Simulation summary

compound & symmetry & functional & result \\
\hline
Li4Si2H & Cmmm & DFT-r2SCAN & N_3p(E_F) of Si in states/(eV·Si atom) 0.22; N_1s(E_F) of H in states/(eV·H atom) 0.024 \\
La3Au4Ge4 & C2/m & DFT-r2SCAN & lightness (L*) 75; a* coordinate in CIELAB color space 1; b* 2; chroma in the CIE L*a*b* colour space 2 \\
RbEuPS4 & P21/m & r²SCAN+rVV10 & enthalpy of formation -1.4 eV per atom \\
RbPa2Br8 & P-1 & r²SCAN+rVV10 & hole effective density of states (Nv) at 300 K 3.4e+20 per cm³; energy separation to the next valence band of the same spin 0.26 eV \\
V5Cr4Co & P4/mmm & DFT-r2SCAN & real part of the dielectric function at 633 nm 17; Im(ε) at 633 nm 29 \\
HfTiCSb & P-3m1 & DFT-r2SCAN & electric field gradient V_zz at Hf 7.72 ×10²¹ V/m²; η of the EFG at Hf 0.00; unsigned quadrupole coupling constant (QCC) of Hf 629 MHz; highest zero-field quadrupole resonance frequency of the Hf nuclei 135 MHz; electric field gradient V_zz at Ti 1.40 ×10²¹ V/m²; η of the EFG at Ti 0.00 \\
Cs3Tl3PbCl8 & R-3m & r²SCAN+rVV10 & electric field gradient V_zz at Cs -7.57 ×10²¹ V/m²; η of the EFG at Cs 0.16; unsigned quadrupole coupling constant (QCC) of Cs 0.628 MHz; highest zero-field quadrupole resonance frequency of the Cs nuclei 0.134 MHz; electric field gradient V_zz at Tl 4.79 ×10²¹ V/m²; η of the EFG at Tl 0.20 \\
Y4Mg3 & P6/mmm & DFT-r2SCAN & NN Mg–Mg separation 3.03 Å; NN Y–Y separation 3.14 Å \\